First-principles data

monoclinic Zn2BeSi3As6 [No. 5] was studied in a fit to the RPA's screening (on r²SCAN's bands), where its screening wavenumber equals 1.22 Å⁻¹. Li4Sr4Sb3As [Pm] was studied in a fit to the RPA's screening (on r²SCAN's bands), where its screening wavenumber equals 1.15 Å⁻¹. Within a fit to the RPA's screening (on r²SCAN's bands), monoclinic MgSm2SiO6 [No. 14] is found to have a screening wavenumber of 1.47 Å⁻¹. CaTh4(AsO4)6 [P1] was studied in a fit to the RPA's screening (on r²SCAN's bands), where its screening wavenumber equals 1.33 Å⁻¹. Within a fit to the RPA's screening (on r²SCAN's bands), RbBaZrNbO6 [P42/mmc] is found to have a screening wavenumber of 1.40 Å⁻¹. Within a fit to the RPA's screening (on r²SCAN's bands), monoclinic W6PoSe5S6 [No. 12] is found to have a screening wavenumber of 1.33 Å⁻¹. orthorhombic Al12Cd4BaSe9S12 [No. 35] was studied in a fit to the RPA's screening (on r²SCAN's bands), where its screening wavenumber equals 1.20 Å⁻¹. orthorhombic BaV2O8Se [No. 62] was studied in a fit to the RPA's screening (on r²SCAN's bands), where its screening wavenumber equals 1.33 Å⁻¹. Within a fit to the RPA's screening (on r²SCAN's bands), orthorhombic Hf4Lu2BaS12 [No. 63] is found to have a screening wavenumber of 1.25 Å⁻¹. tetragonal LuBaHO2 [No. 123] was studied in a fit to the RPA's screening (on r²SCAN's bands), where its screening wavenumber equals 1.37 Å⁻¹. Sn3O4F4 [C2/c] was studied in a fit to the RPA's screening (on r²SCAN's bands), where its screening wavenumber equals 1.41 Å⁻¹. HgCdSeS [I212121] was studied in a fit to the RPA's screening (on r²SCAN's bands), where its screening wavenumber equals 1.18 Å⁻¹.